## intermetallic Ru4Pd4Ni (I4/mmm), +2% strain applied along the [001] axis
LDA (VWN) results
average DOS within approximately ±0.2 eV of the Fermi level: 1.483 states/eV per atom

## yttrium scandium indium nitride (YSc2InN) (P4/mmm), +3% equibiaxial strain in (100)
r2SCAN+rVV10 results
average DOS within approximately ±0.2 eV of the Fermi level: 0.531 states/eV per atom

## Hf4C3O (Cmmm)
HSE06 hybrid DFT results
average DOS within approximately ±0.2 eV of the Fermi level: 0.182 states/eV per atom

## potassium aluminum fluoride (K2AlF6) (P-3m1)
GGA-PBEsol results
average DOS within approximately ±0.2 eV of the Fermi level: 1.425 states/eV per atom

## Sr2PdLiAs2 (P-6m2), -0.5% uniaxial strain along [010]
GGA-PBEsol results
average DOS within approximately ±0.2 eV of the Fermi level: 0.553 states/eV per atom
E(ε) − E(0): 0.174 meV/atom
applied uniaxial stress (σ > 0 for tension): -0.494 GPa

## TaIr5 (C2/m), on the lattice of TaPt5
HSE06 hybrid DFT results
average DOS within approximately ±0.2 eV of the Fermi level: 0.602 states/eV per atom

## Ti2Fe2Ir2SnAl (P-4m2)
SCAN+rVV10 results
average DOS within approximately ±0.2 eV of the Fermi level: 0.333 states/eV per atom
spin polarization near EF: 95.48 %
largest on-site spin moment: 0.957 μB

## Ga4N2PSb (R3m), using the Al4N2PSb cell parameters
rev-vdW-DF2 results
average DOS within approximately ±0.2 eV of the Fermi level: 0.180 states/eV per atom

## iron cobalt germanide (FeCo3Ge) (Cmcm), P = 6 GPa
HSE06 hybrid DFT results
average DOS within approximately ±0.2 eV of the Fermi level: 0.158 states/eV per atom
spin polarization near EF: 39.98 %
largest on-site spin moment: 3.238 μB

## intermetallic Re4Fe2PtPd3 (P4mm), using the Re4Fe2PtNi3 cell parameters
HSE06 hybrid DFT results
average DOS within approximately ±0.2 eV of the Fermi level: 0.545 states/eV per atom
spin polarization near EF: 6.06 %
largest on-site spin moment: 2.699 μB

## intermetallic HfCrIr6 (P4/mmm), using the HfCrPt6 cell parameters
GGA-PBEsol results
average DOS within approximately ±0.2 eV of the Fermi level: 0.695 states/eV per atom
spin polarization near EF: 26.94 %
largest on-site spin moment: 1.151 μB
spin-orbit-induced magnetic anisotropy energy (positive for an easy axis): -0.002 meV/atom
magnetocrystalline anisotropy energy density (positive for an easy axis): -0.022 MJ/m³
orbital moment of the most magnetic element: 0.048 μB

## Y2Ni3ZnGe4 (P-4m2), at 8 GPa
GGA-PBEsol results
average DOS within approximately ±0.2 eV of the Fermi level: 0.335 states/eV per atom

## LaCuPb (P63mc), +1.5% biaxial strain in the (10-10) plane, other dimensions held
r2SCAN+SOC results
average DOS within approximately ±0.2 eV of the Fermi level: 0.205 states/eV per atom

## Cu2InMnSe4 (I-42m)
DFT-LDA results
average DOS within approximately ±0.2 eV of the Fermi level: 0.314 states/eV per atom
spin polarization near EF: 98.60 %
largest on-site spin moment: 3.867 μB

## Ba2Pt2Pd2P3 (I-4m2)
r2SCAN meta-GGA results
average DOS within approximately ±0.2 eV of the Fermi level: 0.385 states/eV per atom
GH: 43.37 GPa
E_Hill: 114.7 GPa
C11: 153.2 GPa
C12: 85.16 GPa
C13: 77.90 GPa

## scandium platinum antimonide (ScPt5Sb) (P4/mmm)
OFR2 results
average DOS within approximately ±0.2 eV of the Fermi level: 0.170 states/eV per atom